Simulation summary

| Crystal | Space group | Functional | Result |
|---|---|---|---|
| tetragonal ZnAuY$_{2}$ | #123 | r2SCAN meta-GGA | elastic tensor component C$_{11}$ 124 GPa; elastic tensor component C$_{12}$ 62.3 GPa; elastic tensor component C$_{13}$ 51.2 GPa; elastic tensor component C$_{33}$ 125 GPa; elastic tensor component C$_{44}$ 43.3 GPa; elastic tensor component C$_{66}$ 46.4 GPa |
| monoclinic ordered Sb$_{2}$Te$_{1.5}$Se$_{1.5}$ | #8 | r²SCAN+rVV10 | elastic tensor component C$_{46}$ 7.5 GPa |
| monoclinic TmPb2SbO6 | C2/m, monoclinic | r2SCAN meta-GGA | elastic tensor component C$_{11}$ 262 GPa; elastic tensor component C$_{12}$ 95.7 GPa; elastic tensor component C$_{13}$ 119 GPa; elastic tensor component C$_{22}$ 245 GPa; elastic tensor component C$_{23}$ 104 GPa; elastic tensor component C$_{33}$ 219 GPa |
| orthorhombic InAg$_{5}$Mg$_{6}$ | #71 | r2SCAN meta-GGA | elastic tensor component C$_{44}$ 54.6 GPa; elastic tensor component C$_{55}$ 12.4 GPa; elastic tensor component C$_{66}$ 56.1 GPa |
| monoclinic IrNiTe$_{4}$ | #10 | r²SCAN+rVV10 | elastic tensor component C$_{44}$ 37.2 GPa; elastic tensor component C$_{55}$ 23.3 GPa; elastic tensor component C$_{66}$ 20.8 GPa; elastic tensor component C$_{15}$ 5.2 GPa; elastic tensor component C$_{25}$ -8.7 GPa; elastic tensor component C$_{35}$ 15.7 GPa |
| hexagonal Zr$_{4}$AsN$_{2}$S | #187 | r2SCAN meta-GGA | elastic tensor component C$_{11}$ 278 GPa; elastic tensor component C$_{12}$ 112 GPa; elastic tensor component C$_{13}$ 129 GPa; elastic tensor component C$_{33}$ 316 GPa; elastic tensor component C$_{44}$ 135 GPa |
| monoclinic La$_{6}$As$_{2}$TeS$_{3}$ | #12 | r²SCAN+rVV10 | elastic tensor component C$_{44}$ 77.7 GPa; elastic tensor component C$_{55}$ 33.8 GPa; elastic tensor component C$_{66}$ 29.1 GPa; elastic tensor component C$_{15}$ 22.7 GPa; elastic tensor component C$_{25}$ -11.8 GPa; elastic tensor component C$_{35}$ -9.9 GPa |
| Y4AuTeS2 | P2/m | r2SCAN meta-GGA | elastic tensor component C$_{46}$ 21.5 GPa |